rev-vdW-DF2 run on NiN6H12O4 (C2/m), +3.6% uniaxial strain along [010], other dimensions held (remark: doubtful) finished: electron effective mass = 5.07 m_e
PBE run on YGaN2 (P-3m1, No. 164) finished: electron effective mass = 0.24 m_e
PBEsol run on thortveitite-type cadmium pyroarsenate finished: electron effective mass = 0.27 m_e
r2SCAN+rVV10 run on indium oxide (In2O3) (P3121, No. 152) finished: electron effective mass = 0.14 m_e [experiment: In2O3 (cubic, Ia-3): electron mass 0.3 m_e]
r2SCAN run on LiAsSe2 (C2/m, No. 12) (remark: doubtful) finished: electron effective mass = 0.43 m_e
PBEsol+SOC run on antifluorite sodium selenide, +1% (110) biaxial strain finished: electron effective mass = 0.23 m_e
PBEsol run on YSc2Ga3N6 (C2, No. 5), +1.5% (010) biaxial strain finished: electron effective mass = 0.47 m_e
r2SCAN+D3(BJ) run on chromium trioxide (CrO3) (Ama2, No. 40), under uniaxial strain of +3% in the [100] direction (remark: doubtful) finished: electron effective mass = 4.53 m_e
PBE run on titanium dioxide (TiO2) (Pnma, No. 62) finished: electron effective mass = 2.01 m_e [experiment: TiO2 (anatase, I41/amd): electron mass 1 m_e (approximate)]
r2SCAN run on PZT 50/50 (Pb2ZrTiO6) (Amm2, No. 38) (remark: doubtful) finished: electron effective mass = 1.04 m_e
PBE run on spinel magnesium gallate, -3% (001) biaxial strain, out-of-plane dimension fixed finished: electron effective mass = 0.29 m_e
PBEsol run on InAl6Sb5As2 (Imm2, No. 44) finished: electron effective mass = 0.10 m_e
LDA run on iridium diphosphide (IrP2) (P21/c, No. 14) finished: electron effective mass = 0.91 m_e
PBEsol run on Ga5AlP2As4 (R3, No. 146), external pressure of 6 GPa (remark: doubtful) finished: electron effective mass = 0.15 m_e
r2SCAN run on SrSe (Fm-3m), +3.6% shear strain between [001] and [110] (remark: doubtful) finished: electron effective mass = 0.39 m_e
PBEsol run on GaAlO3 (R3c, No. 161), under uniaxial strain of -3% in the [0001] direction finished: electron effective mass = 0.34 m_e
LDA run on Sn2S3Se (Pmc21, No. 26), under uniaxial strain of -1.2% in the [010] direction (remark: doubtful) finished: electron effective mass = 0.31 m_e
PBE run on Pb4Se3Te (C2/m), +1.5% biaxial strain in the (100) plane, other dimensions held (remark: doubtful: the gap is so narrow that the bands may be inverted) finished: electron effective mass = 0.11 m_e
PBEsol run on Ga2Al3P4As (Imm2, No. 44) (remark: doubtful) finished: electron effective mass = 0.37 m_e
PBEsol run on InAl7N8 (P3m1), -1% biaxial strain in the (10-10) plane finished: electron effective mass = 0.48 m_e
SCAN run on SnGeO4 (P2/c, No. 13) finished: electron effective mass = 0.19 m_e
vdW-DF-cx run on calcite-type scandium borate, under +3.6% shear between [0001] and [1-100] finished: electron effective mass = 1.35 m_e
PBEsol run on manganese metagermanate ilmenite finished: electron effective mass = 0.31 m_e
LDA run on ZnSnO2 (P4mm, No. 99) finished: electron effective mass = 0.46 m_e